gaseous InF3, name: indium trifluoride
functional: binary-encounter-Bethe (BEB) theory on Hartree-Fock orbitals with an ωB97M-V threshold
remark: this method missed its lab check
maximum of the total ionization cross section σ_ion(E) for electron collisions: 6.44 Å²

gaseous GaHI2, name: hydridodiiodogallium
functional: binary-encounter-Bethe (BEB) theory on G0W0 levels//ωB97X-D3(BJ)
remark: this method missed its lab check
maximum of the total ionization cross section σ_ion(E) for electron collisions: 14.4 Å²

gaseous ZnMe(Me-amd), name: (N,N'-dimethylacetamidinato)(methyl)zinc
functional: binary-encounter-Bethe (BEB) theory on Hartree-Fock orbitals with an ωB97M-V threshold
remark: this method missed its lab check
maximum of the total ionization cross section σ_ion(E) for electron collisions: 19.8 Å²

gaseous ZnMe(NEt2), name: (diethylamido)(methyl)zinc
functional: binary-encounter-Bethe (BEB) theory on Hartree-Fock orbitals with an ωB97M-V threshold
remark: this method missed its lab check
maximum of the total ionization cross section σ_ion(E) for electron collisions: 18.9 Å²